Q: What does HSE06-D3(BJ)//r²SCAN+rVV10 with a ωB97M-V cluster correction give for the etch step (*O)3Si(OSi(CH3)3) + HF(g) + HF(g) → (*O)2SiF(OSi(CH3)3) + *OH + HF(g) (HF breaking the Si-O back bond, with a second HF as the proton's relay) on amorphous SiO2 bearing 2.1 trimethylsiloxy groups and 2.1 OH groups per nm² (at the Si that starts bonded to O at 1.60, O at 1.60, O at 1.66 and O at 1.66 Å, whose 1.66 Å bond breaks, 1.45 nm² cell) (remark: r2SCAN+rVV10 missed its lab check on barriers; one patch of a glass that a learned potential made; one site of one small amorphous model; the reference surface relaxed to a lower form)?
A: The reaction barrier measured from the adsorbed initial state is 1.02 eV, the transition-state energy minus the sum of the isolated reactant energies is 0.13 eV and the backward activation energy E_a,b (adsorbed products as reference) is 1.43 eV.